According to LAK ΔSCF on r2SCAN geometries, an In atom (with a share of the trapped electrons; neighbours O at 2.16, 2.16, 2.21 and 2.29 Å; nearest metal Zn at 2.79 Å; 1.71 Å from the defect) at an O vacancy (charge 0; the missing O was bonded to 1 In and 3 Zn; nearest metals Zn at 1.6 Å, In at 1.7 Å, Zn at 1.8 Å, Zn at 2.8 Å and Zn at 3.3 Å) in amorphous InGaZnO4 (a-InGaZnO4) (remark: not checked against measurements; a learned potential made the glass; includes a lasting rearrangement of the glass) has an In 3d chemical shift in binding energy, referenced to the average of all In sites in the defect-free film of -0.54 eV.

According to HSE06 ΔSCF on r2SCAN geometries, an In atom (with a share of the trapped electrons; neighbours O at 2.09, 2.15, 2.26 and 2.35 Å; nearest metal In at 2.81 Å; 2.55 Å from the defect) at interstitial H (charge -1; as a hydroxyl; nearest metals Zn at 2.3 Å, Zn at 2.4 Å, In at 2.5 Å, In at 2.7 Å and In at 3.3 Å) in amorphous InGaZnO_x (In/Ga/Zn molar ratio 2/1/2) (remark: not checked against measurements; a learned potential made the glass; metals trap two of the electrons, and in HSE06 such forms are almost never as stable as charge +1; includes a lasting rearrangement of the glass; without the cell's charged background, about 0.2 eV higher per unit of positive charge) has an In 3d chemical shift in binding energy, referenced to the average of all In sites in the defect-free film of -0.45 eV.

At the HSE06 ΔSCF on r2SCAN geometries level, the V(O)-C(O) complex in c-indium(III) oxide (charge 0, atom: In with 4 O at 2.09 to 2.31 Å and 1 C at 2.12 Å, 2.1 Å from the defect) (remark: such values missed their lab check, which had only other elements) shows an In 3d binding energy shift with respect to the corresponding site in the pristine bulk of -0.41 eV and a ΔEB(In 3d) relative to the perfect-crystal In site average of -0.40 eV.

At the LAK ΔSCF on r2SCAN geometries level, an In atom (neighbours O at 2.05, 2.13, 2.22 and 2.30 Å; H at 1.89 Å; nearest metal Ga at 2.95 Å; 1.89 Å from the defect) at an O vacancy holding one H (charge +1; as H on metal; the missing O was bonded to 2 In and 1 Zn; nearest metals In at 2.1 Å, In at 2.1 Å, Zn at 2.2 Å, In at 3.2 Å and Zn at 3.2 Å) in amorphous InGaZnO_x (In/Ga/Zn molar ratio 5/1/3) (remark: not checked against measurements; a learned potential made the glass; without the cell's charged background, about 0.2 eV higher per unit of positive charge) shows an In 3d chemical shift in binding energy, referenced to the average of all In sites in the defect-free film of 0.82 eV.

At the r2SCAN ΔSCF level, an In atom (with a share of the trapped electrons; neighbours O at 2.12, 2.13, 2.27, 2.48 and 2.52 Å; nearest metal In at 2.98 Å; 3.8 Å from the defect) at interstitial H (charge -1; as a hydroxyl; nearest metals In at 2.6 Å, In at 2.8 Å, In at 2.8 Å, In at 2.9 Å and Ga at 3.0 Å) in amorphous In-Ga oxide (In:Ga = 3:1) (remark: not checked against measurements; a learned potential made the glass; the structure isn't a minimum in HSE06; it may ionize in a larger cell; metals trap two of the electrons, and in HSE06 such forms are almost never as stable as charge +1; includes a lasting rearrangement of the glass; without the cell's charged background, about 0.2 eV higher per unit of positive charge) shows an In 3d chemical shift in binding energy, referenced to the average of all In sites in the defect-free film of -0.25 eV.

At the r2SCAN ΔSCF level, an In atom (neighbours O at 2.08, 2.13, 2.19 and 2.22 Å; H at 1.80 Å; nearest metal Zn at 3.04 Å; 1.8 Å from the defect) at an O vacancy holding one H (charge +1; as H on metal; the missing O was bonded to 2 In, 1 Ga and 1 Zn; nearest metals In at 2.1 Å, Ga at 2.1 Å, In at 2.2 Å, Zn at 2.4 Å and Zn at 3.4 Å) in amorphous In-Ga-Zn oxide (In:Ga:Zn = 4:1:1) (remark: not checked against measurements; a learned potential made the glass; without the cell's charged background, about 0.2 eV higher per unit of positive charge) shows an In 3d chemical shift in binding energy, referenced to the average of all In sites in the defect-free film of 0.27 eV.

At the r2SCAN ΔSCF level, a metal with a share of the trapped electrons at an O vacancy (charge 0) in amorphous InGaZnO_x (In/Ga/Zn molar ratio 3/1/2) (remark: not checked against measurements; a learned potential made the glass; some sites may ionize in a larger cell; some sites include a lasting rearrangement of the glass) shows an In 3d XPS binding-energy shift from the element's average in the defect-free film (mean over the 7 sites 5-fold coordinated by O) of -0.36 eV.

According to r2SCAN ΔSCF, a random atom in amorphous InGaZnO_x (In/Ga/Zn molar ratio 1/1/4) (defect-free) (remark: not checked against measurements; a learned potential made the glass) has a highest In 3d core-level shift among 8 sites, relative to the mean In 3d binding energy of the defect-free film of 0.35 eV, an In 3d ΔBE spread (1σ over 8 sites) of 0.24 eV, an average O 1s binding energy shift of 32 sites with respect to the O average in the defect-free film of -0.03 eV, an O 1s BE shift vs. the defect-free film's O mean (lowest of 32 sites) of -0.64 eV, a highest O 1s core-level shift among 32 sites, relative to the mean O 1s binding energy of the defect-free film of 0.82 eV and an O 1s ΔBE spread (1σ over 32 sites) of 0.35 eV.